Within PET-OMat-S (machine-learned potential), rhombohedral SnGe4S2Se3 [R3m] ((10-10) plane strained biaxially by +1%) is found to have an elastic strain energy of 0.719 meV/atom and an average in-plane stress (σxx + σyy)/2 (tensile > 0) of 0.497 GPa.
orthorhombic Pt5NiSi3 [Amm2] (-3% biaxial strain in (001), no Poisson relaxation) was studied in CHGNet 0.3.0 (machine-learned potential) (remark: doubtful: it relaxed to a cell whose proportions differ from the given one's by over 8%), where its elastic strain energy equals 35.93 meV/atom and its average in-plane stress (σxx + σyy)/2 (tensile > 0) equals -13.93 GPa.
chalcopyrite CdGeP2 [I-42d] (+0.75% uniaxial strain along [100]) was studied in r2SCAN, where its elastic strain energy equals 0.274 meV/atom and its longitudinal stress in uniaxial tension (+) or compression (−) equals 0.562 GPa.
monoclinic ordered Si0.5Ge0.375Sn0.125 [Pm] (+1.5% biaxial strain in (100), no Poisson relaxation) was studied in PET-MAD-S 1.6 (machine-learned potential), where its elastic strain energy equals 5.794 meV/atom and its average in-plane stress (σxx + σyy)/2 (tensile > 0) equals 2.600 GPa.
trigonal Nb6WC2N5 [P3m1] ((0001) plane strained biaxially by +0.5%) was studied in PW91 (remark: doubtful: it includes the strain energy of another functional's geometry), where its elastic strain energy equals -3.958 meV/atom.
Within r2SCAN, Sn4GeSi3 [Pmm2] (-1.2% biaxial strain in the (010) plane) is found to have an elastic strain energy of 3.486 meV/atom and an average in-plane stress (σxx + σyy)/2 (tensile > 0) of -1.636 GPa.
orthorhombic MnCoNi2 [Pmmm] ((001) plane strained biaxially by -2.4%) was studied in SevenNet-0 (machine-learned potential) (remark: not the ground state), where its elastic strain energy equals 9.834 meV/atom and its average in-plane stress (σxx + σyy)/2 (tensile > 0) equals -6.194 GPa.
Within MACE-MPA-0 (machine-learned potential), TaRu [P4/mmm] (-2% biaxial strain in the (001) plane) is found to have an elastic strain energy of 16.32 meV/atom and an average in-plane stress (σxx + σyy)/2 (tensile > 0) of -8.413 GPa.
Within rigid-ion Morse (force field), tetragonal BST50 [I4mm] (+2% biaxial strain in (100), no Poisson relaxation) (remark: doubtful) is found to have an elastic strain energy of 11.84 meV/atom and an average in-plane stress (σxx + σyy)/2 (tensile > 0) of 7.256 GPa.
Fe2Co2BC [Pm] (+1.5% uniaxial strain along [100]) was studied in PET-OMat-S (machine-learned potential), where its elastic strain energy equals 1.122 meV/atom and its longitudinal stress in uniaxial tension (+) or compression (−) equals 2.570 GPa.
Within PBEsol, hexagonal KNbSe2 [P6_3/mmc] ((0001) plane strained biaxially by -1%) is found to have an elastic strain energy of 2.323 meV/atom and an average in-plane stress (σxx + σyy)/2 (tensile > 0) of -1.480 GPa.
Within PBEsol, a two-dimensional (2D) nanosheet of ordered W0.5Mo0.5S2 (in-plane strain: +1%, biaxial) is found to have an elastic strain energy of 2.848 meV/atom and an average in-plane stress (tensile positive) of 1.725 N/m.
trigonal TiSi7C8 [P3m1] ((0001) plane strained biaxially by -4.5%) was studied in PET-OMat-S (machine-learned potential), where its elastic strain energy equals 78.69 meV/atom and its average in-plane stress (σxx + σyy)/2 (tensile > 0) equals -28.13 GPa.
monoclinic GaAlO3 [Cm] ((001) plane strained biaxially by +2%) was studied in PBEsol, where its elastic strain energy equals 8.424 meV/atom and its average in-plane stress (σxx + σyy)/2 (tensile > 0) equals 6.999 GPa.
Within CHGNet 0.3.0+D3(BJ) (machine-learned potential), monoclinic Ga6AlInP8 [Pm] (under uniaxial strain of -1.6% in the [010] direction) is found to have an elastic strain energy of 0.741 meV/atom and a longitudinal stress in uniaxial tension (+) or compression (−) of -0.684 GPa.
Within PET-OMAD-S (machine-learned potential), orthorhombic ordered GaTe0.5Se0.5 [Fmmm] ((001) plane strained biaxially by -0.5%) is found to have an elastic strain energy of 0.328 meV/atom and an average in-plane stress (σxx + σyy)/2 (tensile > 0) of -0.423 GPa.
Within PBE+D3(BJ), rhombohedral BiSb3SeTe5 [R3m] (+0.75% [100]/[010] shear strain) is found to have an elastic strain energy of 0.167 meV/atom and a τ_shear of 0.226 GPa.
Ba3Mn2O8 [R-3m] (+0.5% uniaxial strain along [0001]) was studied in SevenNet-l3i5 (machine-learned potential), where its elastic strain energy equals 0.102 meV/atom and its longitudinal stress in uniaxial tension (+) or compression (−) equals 0.423 GPa.
Within MACE-MPA-0 (machine-learned potential), Ge2COS [Cc] (-0.75% biaxial strain in the (001) plane) is found to have an elastic strain energy of 0.591 meV/atom and an average in-plane stress (σxx + σyy)/2 (tensile > 0) of -0.716 GPa.
zircon-type scandium orthophosphate ((001) plane strained biaxially by +2%) was studied in PBE, where its elastic strain energy equals 4.895 meV/atom and its average in-plane stress (σxx + σyy)/2 (tensile > 0) equals 3.829 GPa.
monoclinic Co6HfZr2Si6 [C2/m] ([100] axis strained by +1.5%, remaining dimensions unchanged) was studied in PET-OMat-S (machine-learned potential), where its elastic strain energy equals 2.783 meV/atom and its longitudinal stress in uniaxial tension (+) or compression (−) equals 4.307 GPa.
A two-dimensional (2D) nanosheet of RuOCl2 (in-plane strain: +1%, biaxial) was studied in PET-MAD-S 1.6 (machine-learned potential), where its elastic strain energy equals 3.160 meV/atom and its average in-plane stress (tensile positive) equals 1.538 N/m.
tetragonal MgPb [P4/mmm] ((001) plane strained biaxially by +2.4%) was studied in SevenNet-0 (machine-learned potential) (remark: doubtful: it relaxed to a cell whose proportions differ from the given one's by over 8%), where its elastic strain energy equals 1.488 meV/atom and its average in-plane stress (σxx + σyy)/2 (tensile > 0) equals 0.296 GPa.
Within PET-OMAD-S (machine-learned potential), triclinic Si2As3PO14 [P1] (+2% biaxial strain in (001), no Poisson relaxation) is found to have an elastic strain energy of 8.614 meV/atom and an average in-plane stress (σxx + σyy)/2 (tensile > 0) of 6.326 GPa.